DFT results

Ge2SSe, sheet / WC / ionization energy: 4.55 eV
WPI, sheet, on the lattice of WPBr / HSE06 (remark: doubtful: the step to a band edge, which was taken from another method's bands, may not hold here) / ionization energy: 6.26 eV
BiAsTa₂O₄S₄, sheet / PBEsol (remark: doubtful) / ionization energy: 6.28 eV
Bi2SSe2, sheet / r2SCAN / ionization energy: 6.27 eV
GeSb$_{2}$Se$_{2}$Te$_{2}$, 2D form, isotropic in-plane strain of +2.4% / PBEsol (remark: doubtful) / ionization energy: 4.52 eV
Hf3SnS8, sheet / optB86b-vdW / ionization energy: 6.59 eV
MoSSe, 2D form, isotropic in-plane strain of +1.5% / PBEsol (remark: doubtful) / ionization energy: 5.49 eV
ordered Ga$_{0.5}$Al$_{0.5}$Te, 2D form, isotropic in-plane strain of -0.8% / PBE0@PBE (remark: doubtful) / ionization energy: 6.15 eV
InGa$_{5}$Te$_{6}$, 2D form / PBE0@PBE / ionization energy: 5.70 eV
Pt$_{3}$S$_{3}$Te$_{2}$Se, 2D form, isotropic in-plane strain of +2% / LDA (remark: doubtful) / ionization energy: 5.23 eV
As$_{2}$Te$_{3}$, 2D form / PBE+D3(BJ) / ionization energy: 4.67 eV
MoSe$_{2}$, 2D form / r2SCAN+rVV10 / ionization energy: 5.58 eV